Simulation summary

Q: What does r2SCAN ΔSCF on r2SCAN+rVV10 geometries give for a Br atom (bonded to Si of the surface) of reacted HBr (split into Br (on Si) and H (on N)) on bare β-Si3N4(10-10) (coverage 0.76 per nm²) (remark: not checked against measurements; other products may be lower)?
A: The Br 3d5/2 XPS chemical shift referenced to the Br atom bonded to H in the free HBr molecule is -1.83 eV, the ΔBE_initial(Br 3d5/2) vs. Br bonded to H in HBr(g) is 0.14 eV and the core-hole screening part of the Br 3d5/2 CLS relative to Br bonded to H in an isolated HBr molecule is -1.97 eV.